LDA (VWN) predicts that Mn2FeZn [P4/mmm] has a magnetization M of 1.47 μ_B/atom. DFT (r2SCAN) gives Ba3FeBi2O9 [P-3m1] (pressurized to 1.5 GPa) a magnetization M of 0.30 μ_B/atom. LC-ωPBE predicts that Cu2MnSiSe4 [I-42m] (lattice fixed to that of Cu2CdSiSe4) has a magnetization M of 0.62 μ_B/atom. In the lab, Ni0.75Pt0.25 (alloy) shows a saturation moment per atom of 0.44 μB. PBEsol+SOC gives PtNi3 [R-3m] a magnetization M of 0.53 μ_B/atom.